DFT results

| compound | space group | system | functional | remark | result |
|---|---|---|---|---|---|
| MoW2Ta2 (11-20) | R-3m | film thickness 9.0 Å | DFT-LDA | doubtful: it includes the strain energy of another functional's geometry | surface energy σ 3.43 J m-2 |
| ilmenite nickel titanium oxide (11-20) | - | film thickness 5.0 Å | LDA+U | not the ground state | highest spin moment of any atom 1.740 μ_B |